Calculations on H interstitial in an amorphous In-Si mixed oxide (In:Si = 5:1 by moles of metal) (simulation cell of 155 atoms, sample ID 4) with r²SCAN (remark: a learned potential made the glass; not checked against measurements) yield a mean energy over all O sites, relative to the most stable form found (charge +1) of 0.98 eV and a standard deviation of the energy over all O sites (charge +1) of 0.42 eV.
With r²SCAN, we obtain for interstitial H in amorphous In-Sn-Zn oxide (In:Sn:Zn = 1:1:1) (150-atom sample no. 3) (remark: a learned potential made the glass; not checked against measurements) a mean energy over all O sites, relative to the most stable form found (charge +1) of 0.66 eV and a standard deviation of the energy over all O sites (charge +1) of 0.37 eV.